Ti4Nb2In2C [I4/mmm, no. 139] | r²SCAN | stiffness coefficient c11 243 GPa | stiffness coefficient c12 70.5 GPa | stiffness coefficient c13 119 GPa | stiffness coefficient c33 222 GPa | stiffness coefficient c44 82.0 GPa | stiffness coefficient c66 78.7 GPa
CuAu7 [Fm-3m, no. 225] | r²SCAN | stiffness coefficient c11 173 GPa | stiffness coefficient c12 146 GPa | stiffness coefficient c44 33.7 GPa
Ba2Au2Sn [Immm, no. 71] | r²SCAN | stiffness coefficient c44 15.6 GPa | stiffness coefficient c55 24.3 GPa | stiffness coefficient c66 19.9 GPa
C10H12CdN10O12 [P-1, no. 2] | r²SCAN+rVV10 | stiffness coefficient c44 21.9 GPa | stiffness coefficient c55 13.2 GPa | stiffness coefficient c66 10.6 GPa | stiffness coefficient c14 2.4 GPa | stiffness coefficient c15 -4.7 GPa | stiffness coefficient c16 -1.8 GPa